DFT results

We ran DFT (PBEsol) on monoclinic Ca2AuN [P21/m] and found that its unit cell dimension a is 3.500 Å, its b-axis lattice constant is 4.870 Å and its cell length c is 9.142 Å. When the (100) surface of Si4C [I-4m2] (7.0 Å film) is calculated with DFT (PBEsol) (remark: doubtful: the cells may differ in a second way, such as a distortion that only some of them made, so their differences needn't come from the stated change), the workfunction is 4.8 eV. We ran DFT (PBEsol) on orthorhombic MnCoAs (1 0 0) [Pmm2] (8.8-Å-thick slab) and found that its D(E) averaged from about 0.2 eV below to about 0.2 eV above EF is 0.925 states/eV per atom, its spin polarisation near the Fermi level is -0.60 % and its largest atomic spin magnetic moment is 3.421 μ_B. We ran r2SCAN meta-GGA on a neutral aluminum-site vacancy in zinc-blende AlP (54-site supercell) (remark: doubtful: the moment doesn't fit the electron count, so bands are partly filled on this k-mesh) and found that its computed largest gap near EF is 1.305 eV and its computed energy gap between occupied and unoccupied states is 0.000 eV. Experiment gives undoped AlP (zincblende, F-43m) a band gap of 2.45 eV (298 K, indirect). We ran DFT (PBEsol) on the (001) surface of B11 ZrAg [P4/nmm] (6.5 Å film) and found that its mean NN distance is 2.856 Å, its slab thickness between the outermost nuclei is 4.532 Å and its shortest nearest-neighbor distance is 2.823 Å. We ran DFT (PBEsol) on tetragonal Cu2ZnHfSe4 [I-4] and found that its unit cell dimension a is 5.624 Å and its cell length c is 11.34 Å. When orthorhombic TaWO4 (0 1 0) [Cmmm] (10.6-Å-thick slab) is calculated with DFT (PBEsol), the mean NN distance is 1.967 Å, the slab thickness between the outermost nuclei is 9.971 Å and the shortest nearest-neighbor distance is 1.877 Å. We ran HSEsol on the (11-20) surface of CuPt-ordered GaAlAs2 [R3m] (10.2 Å film) and found that its computed band gap is 1.4 eV. When GeSi3O8 [P2/m] is calculated with DFT (PBE), the unit cell dimension a is 4.291 Å, the b-axis lattice constant is 2.747 Å and the cell length c is 8.607 Å. We ran rigid-ion Morse (force field) on monoclinic ZrO2 (0 1 0) [P21/c] (5.2-Å-thick slab) and found that its surface formation energy is 3.8 J m⁻². As measured, ZrO2 (monoclinic, P21/c) has a mean surface energy of 1.9 J/m² (surface enthalpy, derived from calorimetric data). We ran r²SCAN+SOC on boron at the silicon position (site 3 of 3) in monoclinic Sn2Si5Ge7 [Cm] (1 of 10 replaced) (remark: doubtful: it includes the strain energy of another functional's geometry) and found that its substitution energy is 1.2 eV. We ran DFT (PBE) on the (0 0 1) face of low cristobalite (SiO2) (6.9-Å-thick slab) (remark: doubtful: it includes the strain energy of another functional's geometry) and found that its surface formation energy is 2.1 J m⁻². As measured, SiO2 (amorphous) has a mean surface energy of 0.259 J/m² (296 K, surface enthalpy, dried precipitated silica gel, heat of solution calorimetry). When orthorhombic Nb2AsP (0 1 0) [Imm2] (3.4-Å-thick slab) is calculated with DFT (PBE), the electron affinity χ is 4.8 eV. When As substituting for Se (site 3 of 4) in Hf3TiSe8 [P2/m] (1 in 16) is calculated with PBE+D3(BJ), the computed energy gap between occupied and unoccupied states is 0.000 eV. When orthorhombic TiSi [Cmmm] is calculated with DFT (PBE), the D(E) averaged from about 0.2 eV below to about 0.2 eV above EF is 0.589 states/eV per atom and the Fermi-surface average of vF is 4.351 10⁵ m/s. We ran PET-OMAD-S+D3(BJ) (machine-learned potential) on tetragonal Al5P4As [I-4] and found that its average volume per atom is 20 Å^3/atom.